| Crystal | Space group | Case | Method | Remark | Critical defect concentration for a 10% drop in κ_L at 300 K [per cm³] | Critical defect concentration for a 50% drop in κ_L at 300 K [per cm³] |
|---|---|---|---|---|---|---|
| diamond (carbon) | - | interstitial nitrogen (N_{i}), electrically neutral, paramagnetic with 1 unpaired e⁻ | HSE06 (partly with r2SCAN force constants) + T-matrix and Boltzmann transport | the same calculation in r2SCAN missed its lab check; leaves out scattering by the defect's spin or reorientation; from a small supercell, whose images affect the defect strongly | 2.6e+18 | 4.1e+19 |
| zinc blende gallium phosphide | F-43m | carbon substitutional on gallium (C_{Ga}), q = +1, without phonon-carrier scattering | PBEsol (partly with r2SCAN force constants) + T-matrix and Boltzmann transport | the same calculation in r2SCAN missed its lab check on dopants that give free carriers; the defect's scattering is probably a little low | 9.4e+18 | 1.3e+20 |